Calculations on diamond(100)-(2×1), with one H on each dimer atom, after adsorbing 15.8 O per nm² (1.01 nm² surface cell) with r2SCAN+rVV10 (remark: from a provisional projection) yield an initial mean ICOHP of intact C–C backbonds, surface C later bonded to 1 added O of -10.07 eV and a back-bond strength as mean ICOHP after modification, intact C–C bonds of surface C bonded to 1 added O of -10.04 eV. Calculations on 4H-SiC(0001):H (1 ML H on the top Si layer) after substitution of 6.1 H nm⁻² by I (0.98 nm² surface cell) with r2SCAN+rVV10 (remark: from a provisional projection; on the hexagonally stacked one of this polytype's two terraces) yield a pre-modification mean ICOHP of the back bonds to C that survive, at surface Si that becomes bonded to 1 added I of -7.02 eV and an average Si-C back-bond ICOHP after surface modification (unbroken bonds, surface Si with 1 added I) of -7.04 eV.